DFT results

With PBEsol ΔSCF on r²SCAN+rVV10 geometries, we obtain for a surface Ru atom (bonded to H and 12 Ru; 2.1 Å below the adsorbate-free surface's top heavy atom; one of 3 alike) beside intact adsorbed AlH3(NMe3) on Ru(0001), with a full layer of H in fcc hollows (coverage 0.99 per nm²) (remark: its lab check passed, but had no case like this) a BE(Ru 3d5/2) relative to the Fermi edge with single-line experimental calibration of 280.01 eV and a Ru 3d5/2 core-level shift with respect to the substrate line of 0.02 eV.

With PBEsol ΔSCF on r²SCAN+rVV10 geometries, we obtain for a Ru atom (bonded to 9 C, and to Ge of the surface) of intact adsorbed RuCp2 on bare Ge(100), with buckled dimers (p(2×2)) (coverage 0.78 per nm²) (remark: its lab check passed, but had no case like this; partly dissociated, with a bond stretched by over 18%; its calibration, in a metal, may not carry over; less sure for a transition metal in a compound) a Ru 3d5/2 core-level binding energy (CLBE, from the surface's pre-adsorption vacuum level, aligned to one measured peak) of 285.26 eV.